Simulation summary

Crystal & System & Theory & Remark & (+3/+2) charge transition level above the a-InGaZnO$_{4}$ VBM [eV] \\
\hline
an O vacancy with added S near the interface of amorphous SiO2 on amorphous InGaZnO4 & 3.3 Å into the amorphous InGaZnO4 from interface 1 & HISS & one site in one model; a metastable level in HSE06; includes a wider rearrangement of the stack; an unsure charge correction; its depth differs with its charge; the same calculation in HSE06 missed its lab check & 1.94 \\